{"formula": "α-cristobalite SiO2(101) with 4.9 single silanols per nm²", "case": "reaction Mg-O-H* + TiCl4 → Mg-O-TiCl3* + HCl (next cycle's ligand exchange; following O-H* + MgCp2 → O-Mg(C5H5)* + CpH and then O-Mg(C5H5)* + H2O → O-Mg(OH)* + CpH; the grafted Mg is bonded to two O and one OH of the surface), 1.63 nm² cell", "xc": "rev-vdW-DF2//r²SCAN+rVV10", "remark": "not checked against measurements; includes a rearrangement of the surface; other bonds change too; the reference surface relaxed to a lower form; the starting fragment isn't quite the equation's", "reactant E_ad (negative for exothermic adsorption) [eV]": -1.11}